{"compound": "α-cristobalite SiO2(101) with 4.9 Q³ silanols/nm²", "system": "Zr atom (in C6H20HfN3O3Zr; bonded to 3 O, and to 2 O of the surface) of the adsorbed product of the step Zr-O-H* + Hf(NMe2)4 → Zr-O-Hf(NMe2)3* + HNMe2 (earlier: ZrCl4 binds at O-H and loses Cl as HCl, then H2O replaces the grafted group's Cl with OH, releasing HCl (three times)), coverage 0.61 per nm²", "method": "r²SCAN ΔSCF on r²SCAN+rVV10 geometries", "remark": "not checked against measurements; the product may have lower forms; less sure, as electrons probably drifted into a level that the hole pulls down; less sure for a transition metal in a compound", "E_B(Zr 3d5/2) − E_B(Zr 3d5/2 of Zr bonded to 4 Cl in gas-phase ZrCl4) [eV]": -1.59, "final-state contribution to the Zr 3d5/2 core-level shift relative to Zr bonded to 4 Cl in gas-phase ZrCl4 [eV]": -0.38}
{"compound": "bare, unpassivated (-111) surface of the monoclinic polymorph of ZrO2", "system": "surface Zr atom (bonded to 6 O, and to 2 F of the adsorbate; 0.4 Å below the adsorbate-free surface's top heavy atom) beside reacted XeF2 (split into Xe (on Zr) and 2 × F (on Zr)), coverage 0.75 per nm²", "method": "r²SCAN ΔSCF on r²SCAN+rVV10 geometries", "remark": "its lab check passed, but had no case like this; other products may be lower; less sure for a transition metal in a compound", "Zr 3d5/2 CLS relative to the substrate component [eV]": 0.09, "Zr 3d5/2 XPS shift due to initial-state effects, measured from the substrate's own peak [eV]": -0.21, "core-hole screening contribution to the Zr 3d5/2 BE shift relative to the substrate signal [eV]": 0.30}
{"compound": "H-terminated Si0.5Ge0.5(100)-(2×1) (one H per dimer atom)", "system": "Zr atom (bonded to 4 Cl and H) of intact adsorbed ZrCl4, coverage 0.82 per nm²", "method": "r²SCAN ΔSCF on r²SCAN+rVV10 geometries", "remark": "not checked against measurements; one random arrangement of the alloy; less sure, as electrons probably drifted into a level that the hole pulls down; less sure for a transition metal in a compound", "E_B(Zr 3d5/2) − E_B(Zr 3d5/2 of Zr bonded to 4 Cl in gas-phase ZrCl4) [eV]": -2.01, "final-state contribution to the Zr 3d5/2 core-level shift relative to Zr bonded to 4 Cl in gas-phase ZrCl4 [eV]": -1.67}
{"compound": "(0001) face of beta-Si3N4 bearing 6.0 NH2 and 6.0 NH species per square nanometre", "system": "Zr atom (bonded to 4 Cl, and to N of the surface) of intact adsorbed ZrCl4, coverage 0.67 per nm²", "method": "r²SCAN ΔSCF on r²SCAN+rVV10 geometries", "remark": "not checked against measurements; less sure, as electrons probably drifted into a level that the hole pulls down; less sure for a transition metal in a compound", "E_B(Zr 3d5/2) − E_B(Zr 3d5/2 of Zr bonded to 4 Cl in gas-phase ZrCl4) [eV]": -2.66, "final-state contribution to the Zr 3d5/2 core-level shift relative to Zr bonded to 4 Cl in gas-phase ZrCl4 [eV]": -1.26}